When TiCuH (space group P4/nmm) is calculated with DFT (r2SCAN), the net magnetization is 0.00 μ_B/atom. When hexagonal YAuSn (space group P6$_3$mc, no. 186) is calculated with DFT (r2SCAN), the net magnetization is 0.00 μ_B/atom. When cubic K$_2$LiAlCl$_6$ (space group Fm-3m, no. 225) is calculated with r²SCAN+rVV10, the net magnetization is 0.00 μ_B/atom. We ran hybrid DFT (HSE06) on trigonal CuZnTeI (space group P3m1, no. 156) and found that its net magnetization is 0.00 μ_B/atom. When monoclinic Y$_2$C$_2$S (space group C2/m, no. 12) is calculated with DFT-PBEsol, the net magnetization is 0.00 μ_B/atom. When orthorhombic HoCuAl$_2$ (space group Cmcm, no. 63) is calculated with DFT-PBEsol (remark: 4f moments left out), the net magnetization is 0.00 μ_B/atom. When Pt2Si3 (space group P63/mmc) is calculated with DFT (r2SCAN), the net magnetization is 0.00 μ_B/atom. When hexagonal LaB$_2$N$_3$ (space group P-62m, no. 189) is calculated with DFT (r2SCAN), the net magnetization is 0.00 μ_B/atom. We ran DFT (r2SCAN) on tetragonal TlLaMo$_2$O$_8$ (space group I-4, no. 82) and found that its net magnetization is 0.00 μ_B/atom. When hexagonal Pt$_3$In$_2$Al (space group P6/mmm, no. 191) is calculated with DFT (r2SCAN), the net magnetization is 0.00 μ_B/atom. We ran DFT (r2SCAN) on cubic Mn$_3$GeS$_4$ (space group Pm-3m, no. 221) and found that its net magnetization is 0.00 μ_B/atom. We ran DFT (r2SCAN) on triclinic ScNb$_4$GaSi$_3$ (space group P-1, no. 2) and found that its net magnetization is 0.00 μ_B/atom. When hexagonal Y$_2$Ru$_2$Te (space group P6$_3$/mmc, no. 194) is calculated with DFT (r2SCAN) (remark: the magnetic order is undecided), the net magnetization is 0.00 μ_B/atom. We ran DFT (r2SCAN) on Mo2GaAlB2 (space group Amm2) and found that its net magnetization is 0.00 μ_B/atom. We ran hybrid DFT (HSE06) on BaCaCdBiAs (space group Cmc21) and found that its net magnetization is 0.00 μ_B/atom. We ran r²SCAN+rVV10 on Th5SiSb3 (space group C2/m) and found that its net magnetization is 0.00 μ_B/atom. We ran DFT (r2SCAN) on tetragonal Dy$_2$O$_2$Te (space group I4/mmm, no. 139) (remark: 4f moments left out) and found that its net magnetization is 0.00 μ_B/atom. When hexagonal TiCuGa (space group P6$_3$/mmc, no. 194) is calculated with DFT (r2SCAN) (remark: the magnetic order is undecided), the net magnetization is 0.00 μ_B/atom. When tetragonal Ba$_2$ZnI$_2$Cl$_4$ (space group I4/mmm, no. 139) is calculated with r²SCAN+rVV10, the net magnetization is 0.00 μ_B/atom. When orthorhombic Cs$_2$O (space group Pbcn, no. 60) is calculated with r²SCAN+rVV10, the net magnetization is 0.00 μ_B/atom. We ran DFT (r2SCAN) on monoclinic CsV$_2$SbO$_8$ (space group P2$_1$/c, no. 14) and found that its net magnetization is 0.00 μ_B/atom. When triclinic K$_2$Pd(CN)$_4$ (space group P-1, no. 2) is calculated with hybrid DFT (HSE06), the net magnetization is 0.00 μ_B/atom. When V2O5 (space group Pbcm) is calculated with r²SCAN+rVV10, the net magnetization is 0.00 μ_B/atom. When NaPH2S4 (space group P21) is calculated with DFT (r2SCAN), the net magnetization is 0.00 μ_B/atom. We ran r²SCAN+D4 on LiBiTe2 (space group Cm) and found that its net magnetization is 0.00 μ_B/atom. We ran DFT (r2SCAN) on tetragonal SrCaCu$_4$Si$_4$ (space group P4/mmm, no. 123) and found that its net magnetization is 0.00 μ_B/atom. When tetragonal TiNb$_2$Sn (space group P4$_2$/mmc, no. 131) is calculated with DFT (r2SCAN), the net magnetization is 0.32 μ_B/atom. We ran hybrid DFT (HSE06) on CaGaN (space group P4/nmm) and found that its net magnetization is 0.00 μ_B/atom. We ran r²SCAN+rVV10 on HC(NH2)2SnBr3 (space group Amm2) and found that its net magnetization is 0.00 μ_B/atom. When SrAu2Si2 (space group P4/nmm) is calculated with DFT (r2SCAN), the net magnetization is 0.00 μ_B/atom. When hexagonal LaAuSb (space group P-6m2, no. 187) is calculated with DFT (r2SCAN), the net magnetization is 0.00 μ_B/atom. When monoclinic HgCdSiTe$_4$ (space group Pc, no. 7) is calculated with r²SCAN+rVV10, the net magnetization is 0.00 μ_B/atom.